Calculated properties

PBEsol gives NaScPb2O6 [R3, no. 146] (biaxially strained by +1% in the (10-10) plane, cell otherwise fixed) a lowest zone-centre optic mode frequency (negative when imaginary) of 117.0 cm-1.
LDA+SOC predicts that hcp Mn [P63/mmc] has a N(E) within ~0.2 eV of EF of 1.363 states/eV per atom and a mean magnitude of the group velocity on the Fermi surface of 3.182 10⁵ m/s.
r²SCAN predicts that Ni3In2Bi [P-6m2] has an atomic volume of 17.8 Å^3/atom.
r²SCAN predicts that Ge3N4 [P31c] has a static dielectric constant of 9.2. Experiment gives Ge3N4 (phase not stated) a static permittivity of 6.5 (film).
HISS predicts that Na2AgBi [Cmcm, no. 63] has an atomic volume of 28.0 Å^3/atom.
PET-OMat-S (machine-learned potential) gives Ta5Fe [P4/mmm, no. 123] ((100) in-plane biaxial strain of -1.2%) a strain energy of 3.122 meV atom⁻¹ and an average of the two in-plane principal stresses (tension taken as positive) of -2.503 GPa.
r²SCAN predicts that Cd3Zn2Se2Te3 [Imm2, no. 44] has a reciprocal of the direction-averaged inverse hole effective mass of 0.240 mₑ.
r²SCAN predicts that YCuGe [P63mc, no. 186] (remark: doubtful) has a lowest zone-centre optic mode frequency (negative when imaginary) of 30.12 cm-1.
r²SCAN predicts that PdNiGe [P4/nmm, no. 129] ((110) in-plane biaxial strain of +1.5%) (remark: without LO-TO splitting) has a highest phonon wavenumber at q = 0 (without LO–TO splitting) of 294 cm-1.
PET-OMat-S (machine-learned potential) predicts that RuPtNi2Ge2 [P4mm] has an E_form of -0.25 eV atom⁻¹.
HSE06 gives Ga2In2AlN5 [R-3m, no. 166] (remark: without LO-TO splitting) a highest phonon wavenumber at q = 0 (without LO–TO splitting) of 703 cm-1.
M08-SO predicts that SrCaSeTe [R3m, no. 160] has a computed bandgap of 4.26 eV.
r²SCAN gives rock-salt BaO [Fm-3m] (+1.5% shear strain between [001] and [110]) a lowest zone-centre optic mode frequency (negative when imaginary) of 104.0 cm-1.
PBEsol predicts that Lu2Pb2O7 [Fd-3m, no. 227] has an atomic volume of 13.3 Å^3/atom.
HSE06 predicts that Na3BiS4 [I-43m] has an atomic volume of 23.8 Å^3/atom.
PBEsol predicts that BaBiO3 [P-1] has an E_form of -1.90 eV atom⁻¹.